Computed values

Task: estimate the SevenNet-l3i5+D3(BJ) (machine-learned potential) result for Ag2Bi2O2SSe [P4mm].
Answer: elastic constant C44 19.57 GPa, Poisson's ratio (Hill average) 0.363, longitudinal speed of sound in a polycrystal 3.777 km/s, transverse speed of sound in a polycrystal 1.753 km/s and elastic Debye temperature 224.0 K

Q: What does DFT (PBEsol) give for Fr3Bi [P63/mmc]?
A: The formation energy is -0.3 eV/atom.

Q: What does r2SCAN+D3(BJ) give for PdPbS4 [P2/m] (on the lattice of PdSnS4)?
A: The density of states within about 0.2 eV of the Fermi level is 0.094 states/eV per atom.

Q: What does WC give for PdCoAu6 [I4/mmm]?
A: The magnetic moment is 0.2 μB/atom.

Q: What does vdW-DF2 give for Ti3Mo4 [I4/mmm] (under 2.5 GPa pressure)?
A: The volume is 17 Å³/atom.

Task: estimate the r2SCAN meta-GGA result for RuIrO4 [Pmn21] (+2.4% biaxial strain parallel to (001)).
Answer: longest distance from O to its first shell of neighbours 2.017 Å and strain normal to the (001) plane -3.505 %

Q: What does HSE06 hybrid DFT give for NaFeAlH6 [P312] (-0.75% biaxial strain parallel to (0001))?
A: The volume is 9 Å³/atom.

Q: What does BLYP give for rh-indium sesquioxide (shear strain of +6.75% between the [1-100] and [11-20] directions)?
A: The energy relative to the unstrained cell is 11.11 meV/atom and the shear stress is 3.852 GPa.